{"formula": "dissociative electron capture by gaseous VS2 to give VS⁻ and atomic sulfur", "xc": "ωB97M-V//ωB97X-D3(BJ)", "remark": "not checked against measurements; unsure, as CCSD(T) disagrees; a ground state's spin is unsure; spin-contaminated", "thermochemical threshold at 0 K [eV]": 2.45}
{"formula": "gas-phase dissociative electron attachment e⁻ + SnMeF2 → SnMeF + F⁻", "xc": "PBE0-D3(BJ)//ωB97X-D3(BJ)", "remark": "not checked against measurements", "thermochemical threshold at 0 K [eV]": 0.32}
{"formula": "gas-phase dissociative electron attachment e⁻ + IrMeF3 → IrF3⁻ + CH3", "xc": "B2GP-PLYP-D3(BJ)//ωB97X-D3(BJ)", "remark": "not checked against measurements; a ground state's spin is unsure", "thermochemical threshold at 0 K [eV]": -0.82}
{"formula": "the gas-phase dissociative electron attachment e⁻ + Al(NEtMe2) → Al⁻ + NEtMe2", "xc": "CCSD(T)//ωB97X-D3(BJ)", "remark": "not checked against measurements", "thermochemical threshold at 0 K [eV]": 0.23}